YNi2Cu3 (P6/mmm) by r2SCAN meta-GGA -> Vzz at the Y nucleus 8.57 ×10²¹ V/m², quadrupole asymmetry parameter for yttrium 0.00, Vzz at the Ni nucleus -0.78 ×10²¹ V/m², quadrupole asymmetry parameter for nickel 0.00, absolute value of the nuclear quadrupole coupling constant of nickel 3.05 MHz, maximum nickel nuclear quadrupole resonance (NQR) frequency 1.52 MHz
ordered Hf0.5Ti0.5FeIrAl (P-4m2) by r2SCAN meta-GGA -> bulk/shear modulus ratio 1.63, speed of sound (longitudinal) 5.89 km s⁻¹, transverse sound velocity 3.42 km s⁻¹, average elastic wave velocity vm 3.79 km s⁻¹, Debye temperature 470 K, lower limit of lattice thermal conductivity 1.2 W m⁻¹ K⁻¹
Ca2ZrTiSi2O10 (P-1) by GW (G0W0 from r2SCAN) -> calculated E_gap 5.80 eV
K6CuF12 (R-3) by r2SCAN shifted to the HSE06 gap -> n∞ 1.46, electronic dielectric constant 2.12, real part of the complex refractive index at 589 nm 1.48, long-wavelength birefringence 0.017, double refraction for 589 nm light 0.021, Abbe value 22
Sr6HfO8 (Fm-3m) by r2SCAN meta-GGA -> modulus of elasticity in shear 59.1 GPa, Young's modulus 146 GPa, Poisson's ratio σ 0.24, mass density 5.31 g/cm3, bulk modulus of elasticity 93.7 GPa, universal anisotropic index 0.01
K2SrNpS4 (P2/m) by r2SCAN+rVV10 -> volume per atom 27.5 A^3/atom
Ca2NiCuP2 (P-6m2) by r2SCAN meta-GGA -> Ni 3d electron count per atom (filled states) 9.0, normalized first moment of the occupied Ni 3d projected density of states about EF -1.57 eV, Cu 3d electron count per atom (filled states) 9.7, normalized first moment of the occupied Cu 3d projected density of states about EF -3.38 eV, P 3p electron count per atom (filled states) 4.5, normalized first moment of the occupied P 3p projected density of states about EF -3.21 eV
ScZrCu2 (P4/mmm) by r2SCAN meta-GGA -> magnetic moment per atom 0.00 μ_B/atom